Simulation summary

O2 Pd1 Sr1 in P4/mmm, +2% biaxial strain in the (100) plane, other dimensions held by AM05 → average DOS within approximately ±0.2 eV of the Fermi level 0.570 states/eV per atom, mean Fermi speed 2.484 10⁵ m/s
Fe3 Mn3 Ni4 in P4/mmm, +3.6% uniaxial strain along [110], other dimensions held by PBEsol (remark: doubtful) → average DOS within approximately ±0.2 eV of the Fermi level 1.193 states/eV per atom, spin polarization near the Fermi level 30.82 %, maximum spin magnetic moment on a single atom 2.552 μ_B, strain energy 12.41 meV atom⁻¹, uniaxial stress (tension positive) 9.806 GPa